First-principles data

When Al6Cu6Sc (space group #71) is calculated with r²SCAN, the DOS at the Fermi level is 0.24 per eV per atom.
When Rb2PtUO6 (space group Fm-3m) is calculated with r²SCAN, the electron density-of-states effective mass is 43 mₑ, the Nc at room temperature is 7.2e+21 cm^-3, the ΔE to next CB is 0.24 eV, the hole effective mass mh* is 1.3 mₑ, the hole density-of-states effective mass is 7.9 mₑ and the effective density of states for holes at room temperature is 5.6e+20 cm^-3.